Computed values

Formula, Symmetry, System, Theory, Remark, net magnetization [μB/atom]
LiMnF4, P21/c, "(010) surface, 4.6 Å film", HSE06 hybrid DFT, -, 0.67
orthorhombic B4MnV2, #44, -, DFT (PBEsol), -, 0.26
MnFe2F8, I-42m, "(101) surface, 4.3 Å film", DFT (PBEsol), not the ground state, 1.22
cubic F6KMnRb, #216, "(110) face, 8.8 Å film", r2SCAN meta-GGA, -, 0.33
tetragonal ClMoO5PRb, #129, "(100) face, 9.7 Å film", DFT-LDA, -, 0.11
monoclinic Fe7Ni3, #12, "(100) face, 6.3 Å film", HSE06 hybrid DFT, -, 2.32
PrTlTe2, R-3m, -, DFT (PBEsol), -, 0.50
W2Fe3P, P63/mmc, -, DFT (PBEsol), -, 0.36
tetragonal Al2MnTi, #123, -, PBEsol+SOC, -, 0.64
CeOBiS2, P4/nmm, "(100) surface, 8.0 Å film", DFT (PBEsol), -, 0.12
Co5NiGa6, -, "(010) film, about 12 Å thick ({110} on the underlying cubic axes), with Fe for the outermost Co", HSE06 hybrid DFT, -, 0.71
CdCe2Pd2, -, "slab cut parallel to the (100) plane, about 12 Å thick, with La for the outermost Ce", BEEF-vdW, -, 0.21
monoclinic Cr3MnO8, #8, -, r²SCAN0, -, 0.75
Hf2VS3Se3, Cm, "sheet, 1 layer", DFT-LDA, -, 0.12
tetragonal Ni4Pd4Pt, #139, -, OFR2, -, 0.53
FeRuCoNi, Fmmm, -, AM05, -, 0.79
Cs2NaTiBr6, Fm-3m, "(110) surface, 15.4 Å film", HSE06 hybrid DFT, -, 0.10
MnGe, P6/mmm, "(10-10) surface, 15.9 Å film", r2SCAN meta-GGA, -, 1.26
monoclinic Cr2FeSe4, #12, "(010) face, 9.0 Å film", HSE06 hybrid DFT, -, 1.43
ZrTiSn, -, "(001) film, about 8 Å thick (on the ordered crystal's own axes), with Ga for the outermost Sn", DFT (PBEsol), -, 0.34
monoclinic AlCoCu, #11, "(100) face, 11.5 Å film", DFT (PBEsol), -, 0.42
monoclinic Pt2S4Te2V, #12, -, DFT-LDA, -, 0.15
FeCoNi2, P-3m1, "(11-20) surface, 7.4 Å film", r2SCAN meta-GGA, -, 1.60
tetragonal K3NiO2, #136, -, DFT (PBEsol), -, 0.17